{"formula": "tetragonal Ba2SrPbO", "sg": "P4/mmm", "xc": "MACE-MPA-0 (machine-learned potential)", "remark": "doubtful: the cell and its end members may not have kept one structure", "energy of mixing from Ba3PbO and Sr3PbO in the Pm-3m structure [meV/atom]": 13.00}